Simulation summary

## monoclinic ReMoS₂Se₂ (C2/m, #12), isolated sheet, 1 layer
optB86b-vdW results
calculated energy gap: 0.0 eV

## LuGaO3 (P63/mmc)
hybrid DFT (HSE06) results
calculated energy gap: 4.4 eV

## ordered W₀.₅Mo₀.₅Te₂, isolated sheet
HSEsol results
calculated energy gap: 0.0 eV

## monoclinic Bi₄InSbTe₉ (Cm, #8), isolated sheet, 2 layers
HSE06+D3(BJ) results
calculated energy gap: 0.6 eV